Simulation summary

crystal & space group & method & energy of formation [eV/atom] \\
\hline
Ga$_{2}$Ni$_{6}$Sc$_{3}$ & Im$\bar{3}$m & DFT (r2SCAN) & -0.57 \\
InZn$_{2}$Ti$_{2}$ & Cmmm & DFT (r2SCAN) & -0.24 \\